PET-OMat-S (machine-learned potential) predicts that Ruddlesden-Popper PbBa₂O₄ (P = 5 GPa) (remark: without LO-TO splitting) has a highest zone-center phonon frequency of 586 cm-1.
PBEsol predicts that Na₄AgCl₅ (Immm, no. 71) (ε_biax = -1.5% in the (001) plane) has a lattice constant a of 3.891 Å, a lattice constant b of 5.478 Å, a lattice constant c of 19.83 Å, a density of 2.962 g/cm³, a mean distance to the nearest neighbour of 2.739 Å and a shortest distance from Cl to its first shell of neighbours of 2.739 Å.
r2SCAN predicts that HfO₂ (Pbcn, no. 60) has a static dielectric constant of 21.6. Experimentally, HfO2 (phase not stated) has a static permittivity of 25 (298 K).
revPBE predicts that SnRb₄S₄ (P-43m, no. 215) has a formation energy of -0.92 eV/atom.
r2SCAN predicts that Cu6ZnBi (Pmm2) (+2% biaxial strain in the (010) plane, other dimensions held) has a mean distance to the nearest neighbour of 2.561 Å, a shortest distance from Cu to its first shell of neighbours of 2.446 Å and a longest distance from Cu to its first shell of neighbours of 3.251 Å.
PBE predicts that Co₇Fe (Fmmm, no. 69) (-3% (010) biaxial strain, out-of-plane dimension fixed) has a mean distance to the nearest neighbour of 2.406 Å, a shortest distance from Fe to its first shell of neighbours of 2.422 Å and a longest distance from Fe to its first shell of neighbours of 2.466 Å.
PBE predicts that ZnCdO₂ (R-3m, no. 166) has a volume of 11.9 Å³/atom.
SCAN gives Nb₂Hf (Fd-3m, no. 227) a density of states within about 0.2 eV of the Fermi level of 1.834 states/eV per atom.
PBE+D3 predicts that a sheet of BiTeCl (+1.6% uniaxial strain along a shortest lattice vector, other dimensions held) has a calculated band gap of 1.76 eV.
PBEsol gives Ti₃PbBa₂O₉ (P4/mmm, no. 123) a volume of 12.4 Å³/atom.
r2SCAN predicts that Ga3AlN4 (C2/m) has a volume of 9.1 Å³/atom.
PBE gives Hg₂AsI (R-3m, no. 166) a density of states within about 0.2 eV of the Fermi level of 0.459 states/eV per atom and a mean Fermi velocity of 5.459 10⁵ m/s.
PBE gives HfWO5 (Pmn21) (+1% biaxial strain in the (100) plane) a mean electron effective mass of 0.81 m_e.
PET-OMat-S (machine-learned potential) gives Hf3Zr2C4N (Cm) a formation energy of -1.18 eV/atom.
PBE gives NaCl-type FeN (in the VN lattice) a density of states within about 0.2 eV of the Fermi level of 1.178 states/eV per atom, a mean Fermi velocity of 3.251 10⁵ m/s, a spin polarisation near the Fermi level of -49.38 % and a largest spin moment on one atom of 2.297 μB.
LDA predicts that Ni₂NCl (P-4m2, no. 115) has an elastic constant C44 of -1.15 GPa.
SevenNet-l3i5 (machine-learned potential) predicts that Al₃Cu₂Ag₂ (I4mm, no. 107) (remark: doubtful: it relaxed to a cell whose proportions differ from the given one's by over 8%) has a volume of 15.2 Å³/atom.
optB88-vdW predicts that body-centered cubic Sr has an elastic constant C44 of 14.90 GPa and a Poisson's ratio (Hill average) of 0.259. Experimentally, Sr (fcc, Fm-3m) has a Poisson's ratio of 0.28 (polycrystal).
PBE predicts that VNbSi₂ (Pmmm, no. 47) (remark: without LO-TO splitting) has a highest zone-center phonon frequency of 421 cm-1.
rSCAN gives Zr7NiSi8 (Pm) a calculated band gap of 0.00 eV.
PBE+D3(BJ) predicts that TaHfSi₂O₈ (C2/m, no. 12) (ε_biax = -1.5% in the (100) plane) has a volume of 12.2 Å³/atom.
PBE gives NbNO (I41md) (at 8 GPa) (remark: without LO-TO splitting) a highest zone-center phonon frequency of 782 cm-1.
PET-OMat-S (machine-learned potential) gives Al₇Co₄Ir (Pmmm, no. 47) (ε_biax = -0.5% in the (001) plane) an energy relative to the unstrained cell of 0.865 meV/atom and a mean in-plane stress, positive in tension of -1.864 GPa.
PBEsol gives ZrEuO₂Cl₂ (P4mm, no. 99) a net magnetic moment of 1.14 μB/atom.
PET-MAD-S 1.6 (machine-learned potential) predicts that PbSi₇C₈ (P3m1, no. 156) has a lowest optical phonon at the zone centre (negative if imaginary) of 61.22 cm⁻¹.
r2SCAN gives Hf2Zr3N5 (R-3m) (+0.5% uniaxial strain along [010]) a density of states within about 0.2 eV of the Fermi level of 0.312 states/eV per atom, an energy relative to the unstrained cell of 0.346 meV/atom and a uniaxial stress, positive in tension of 1.946 GPa.
PBEsol gives gamma-Ge3N4 (Fd-3m) a density of 6.521 g/cm³, a mean distance to the nearest neighbour of 1.925 Å, a lattice constant a of 8.233 Å and a mean distance from the Ge site to its first shell of neighbours of 1.970 Å. When Ge3N4 (Fd-3m) is measured, the density is 6.57 g/cm³ (γ, spinel) and a = 8.213 Å (γ, spinel).
Tersoff (force field) predicts that SiGe (P-3m1, no. 164) has an elastic constant C44 of 50.13 GPa, a Poisson's ratio (Hill average) of 0.232, a Vickers hardness (empirical estimate) of 8.508 GPa, a longitudinal speed of sound in a polycrystal of 6.407 km/s, a transverse speed of sound in a polycrystal of 3.786 km/s and an elastic Debye temperature of 450.7 K.
LDA gives Mo₂ZrO₈ (P-3m1, no. 164) a formation energy of -2.62 eV/atom.
PBEsol gives zinc-blende BeO a density of 3.019 g/cm³, a mean distance to the nearest neighbour of 1.647 Å, a lattice constant a of 3.803 Å and a shortest distance from Be to another atom of 1.647 Å. In experiments on BeO (alpha, P63mc), the density is 3.03 g/cm³ (300 K).
PBEsol gives SnMn₃ (P6₃/mmc, no. 194) (ε_biax = +1% in the (0001) plane) a strain normal to the (0001) plane of -0.552 %.
RPBE gives MoNi3 (Pmmn) (+0.75% shear strain between [010] and [001]) a calculated band gap of 0.00 eV.